Computed values

LaNi2Al5 in Immm, (010) facet, 14.0 Å film / PBEsol / D(E) averaged from about 0.2 eV below to about 0.2 eV above EF: 0.428 states/eV per atom
Y6As2PTe3 in P-1, Se substituting for Te (site 2 of 2), 1 in 9 / HSE06 / energy of substitution: -0.7 eV
LaZnAl in P4/nmm / r²SCAN / D(E) averaged from about 0.4 eV below to about 0.4 eV above EF: 0.714 states/eV per atom
AlSn4, (001) surface slab, about 13 Å thick / SG4 / work function: 4.1 eV
B1 neptunium antimonide, (001) facet, 15.3 Å film / PBEsol+D3(BJ)-ATM / net magnetization: 2.0 μB/atom
LiAuH2 in R-3m, (11-20) facet, 14.1 Å film / mTASK / ionization energy: 4.8 eV
LiTaIrAl in F-43m, neutral missing Ta atom (v_Ta), 32-atom cell, from the pure elements / PBEsol / formation enthalpy: 3.0 eV
BaMgSe2O8 in R-3 / PBEsol / volume per atom: 14 A^3/atom
K2MnCl4Br2 in I4/mmm / r²SCAN / maximum local spin moment: 3.063 μ_B
Rb2CdSnCl6 in R-3, (10-10) facet, 4.4 Å film / PBEsol / surface energy γ: 0.1 J/m^2
MgCdZn4S2Se4 in P1 / PBEsol / directionally averaged hole effective mass (harmonic mean): 0.303 mₑ / isotropic shear modulus μ (Hill approximation): 24.27 GPa / Young's modulus (Voigt–Reuss–Hill average): 64.52 GPa / highest Gamma-point phonon wavenumber of the calculated cell: 333.5 cm-1 / ΔH_mix relative to MgZn2SSe2 (Cm) and CdZn2SSe2 (Cm): -0.267 meV per atom / Voigt-Reuss-Hill Poisson ratio ν_VRH: 0.329
Cd3ZnSe3Te in R3m, neutral missing Te atom (v_Te), 32-atom cell / HSE06 / calculated maximum gap around the Fermi energy: 2.044 eV / calculated HOMO-LUMO gap: 2.044 eV